{"formula": "tantalum niobium carbide TaNb3C4", "sg": "Pmm2", "case": "+2.4% isotropic strain within the (100) plane", "xc": "GGA-PBEsol", "longest distance from Nb to its first shell of neighbours [Å]": 2.373, "strain normal to the (100) plane [%]": -1.383}
{"formula": "hafnium zirconium niobium oxide HfZrNb2O8", "sg": "P2/m", "case": "under uniaxial strain of -1.5% in the [010] direction", "xc": "GGA-PBE", "longest distance from Nb to its first shell of neighbours [Å]": 2.186, "mean transverse strain [%]": 0.625}
{"formula": "niobium molybdenum sulfide NbMo3S8", "sg": "Imm2", "case": "+2.4% isotropic strain within the (010) plane", "xc": "PBE+D3(BJ)", "longest distance from Nb to its first shell of neighbours [Å]": 2.465, "strain normal to the (010) plane [%]": -0.654}
{"formula": "NbTi3O8", "sg": "C2/m", "case": "+1.2% biaxial strain in the (001) plane", "xc": "GGA-PBE", "longest distance from Nb to its first shell of neighbours [Å]": 2.024, "strain normal to the (001) plane [%]": -1.449}
{"formula": "tantalum niobium nitride TaNb7N8", "sg": "Fmm2", "case": "under uniaxial strain of -1% in the [001] direction", "xc": "GGA-PBEsol", "longest distance from Nb to its first shell of neighbours [Å]": 2.220, "mean transverse strain [%]": 0.239}
{"formula": "lanthanum niobium oxide La3NbO7", "sg": "Cmcm", "case": "-3.6% isotropic strain within the (001) plane", "xc": "r²SCAN", "longest distance from Nb to its first shell of neighbours [Å]": 2.046, "strain normal to the (001) plane [%]": 2.771}
{"formula": "Nb-W-Mo compound NbW2Mo", "sg": "Pmmm", "case": "-0.5% isotropic strain within the (001) plane", "xc": "GGA-PBE", "longest distance from Nb to its first shell of neighbours [Å]": 2.787, "strain normal to the (001) plane [%]": 0.476}
{"formula": "Ta2Nb4AsP5", "sg": "Imm2", "xc": "GGA-PBEsol", "longest distance from Nb to its first shell of neighbours [Å]": 2.595}
{"formula": "Nb2CN", "sg": "Pmmn", "case": "under uniaxial strain of -1% in the [001] direction", "xc": "GGA-PBEsol", "longest distance from Nb to its first shell of neighbours [Å]": 2.245, "mean transverse strain [%]": 0.292}
{"formula": "tantalum niobium selenide TaNb3Se6", "sg": "Pm", "case": "+1% isotropic strain within the (001) plane", "xc": "GGA-PBEsol", "longest distance from Nb to its first shell of neighbours [Å]": 2.971, "strain normal to the (001) plane [%]": -0.775}
{"formula": "Nb2AsP", "sg": "Cm", "case": "under uniaxial strain of -0.8% in the [100] direction", "xc": "GGA-PBE", "longest distance from Nb to its first shell of neighbours [Å]": 2.644, "mean transverse strain [%]": 0.212}
{"formula": "zirconium tantalum niobium nitride ZrTa2Nb3N6", "sg": "Cm", "case": "under uniaxial strain of +0.75% in the [001] direction", "xc": "GGA-PBEsol", "longest distance from Nb to its first shell of neighbours [Å]": 2.234, "mean transverse strain [%]": -0.185}
{"formula": "CdZnNbVO7", "sg": "P1", "case": "-2% isotropic strain within the (001) plane", "xc": "GGA-PBE", "longest distance from Nb to its first shell of neighbours [Å]": 1.943, "strain normal to the (001) plane [%]": 2.145}
{"formula": "niobium chromium nitride Nb3CrN4", "sg": "Imm2", "case": "-1.5% isotropic strain within the (010) plane", "xc": "GGA-PBEsol", "longest distance from Nb to its first shell of neighbours [Å]": 2.236, "strain normal to the (010) plane [%]": 0.644}
{"formula": "tantalum niobium phosphide TaNb2P3", "sg": "Cm", "case": "under uniaxial strain of -1.5% in the [010] direction", "xc": "GGA-PBEsol", "longest distance from Nb to its first shell of neighbours [Å]": 2.520, "mean transverse strain [%]": 0.479}
{"formula": "hafnium titanium niobium nitride HfTiNb2N4", "sg": "P2/m", "case": "under uniaxial strain of -2% in the [010] direction", "xc": "GGA-PBEsol", "longest distance from Nb to its first shell of neighbours [Å]": 2.236, "mean transverse strain [%]": 0.614}
{"formula": "hafnium niobium titanium silicide Hf2NbTi5Si8", "sg": "Pmm2", "xc": "r²SCAN", "longest distance from Nb to its first shell of neighbours [Å]": 2.887}
{"formula": "tantalum niobium nitride TaNb2N3", "sg": "Pmn21", "case": "-1.6% isotropic strain within the (001) plane", "xc": "r²SCAN", "longest distance from Nb to its first shell of neighbours [Å]": 2.234, "strain normal to the (001) plane [%]": 0.928}
{"formula": "tantalum niobium nitride Ta5NbN6", "sg": "Cm", "case": "under uniaxial strain of +2% in the [100] direction", "xc": "GGA-PBEsol", "longest distance from Nb to its first shell of neighbours [Å]": 2.181, "mean transverse strain [%]": -0.497}
{"formula": "Hf3Nb3C5", "sg": "Cm", "case": "-3% biaxial strain in the (100) plane", "xc": "GGA-PBE", "longest distance from Nb to its first shell of neighbours [Å]": 2.293, "strain normal to the (100) plane [%]": 1.985}
{"formula": "LiNbO2S", "sg": "Cc", "case": "+0.75% isotropic strain within the (001) plane", "xc": "GGA-PBEsol", "longest distance from Nb to its first shell of neighbours [Å]": 2.179, "strain normal to the (001) plane [%]": -0.713}
{"formula": "TaNbCN", "sg": "Pmm2", "case": "under uniaxial strain of +1% in the [010] direction", "xc": "r²SCAN", "longest distance from Nb to its first shell of neighbours [Å]": 2.262, "mean transverse strain [%]": -0.208}
{"formula": "NbPt3S6Se2", "sg": "P2/m", "case": "-3% biaxial strain in the (100) plane", "xc": "PBE+D3(BJ)", "longest distance from Nb to its first shell of neighbours [Å]": 2.477, "strain normal to the (100) plane [%]": 4.032}
{"formula": "vanadium niobium oxide VNbO4", "sg": "Cmmm", "case": "under uniaxial strain of +1.2% in the [100] direction", "xc": "GGA-PBEsol", "longest distance from Nb to its first shell of neighbours [Å]": 2.011, "mean transverse strain [%]": -0.235}
{"formula": "Ta-Nb-Sn compound Ta3Nb3Sn2", "sg": "Pmm2", "case": "under uniaxial strain of -1% in the [100] direction", "xc": "GGA-PBEsol", "longest distance from Nb to its first shell of neighbours [Å]": 3.266, "mean transverse strain [%]": 0.278}
{"formula": "Nb3WNi4Si4", "sg": "Pm", "case": "-0.8% biaxial strain in the (001) plane", "xc": "GGA-PBEsol", "longest distance from Nb to its first shell of neighbours [Å]": 3.405, "strain normal to the (001) plane [%]": 0.779}
{"formula": "ruthenium niobium oxide RuNbO4", "sg": "Cmmm", "xc": "GGA-PBEsol", "longest distance from Nb to its first shell of neighbours [Å]": 2.014}
{"formula": "Nb5VN3", "sg": "Cm", "case": "+1.5% biaxial strain in the (001) plane", "xc": "GGA-PBE", "longest distance from Nb to its first shell of neighbours [Å]": 2.222, "strain normal to the (001) plane [%]": -1.242}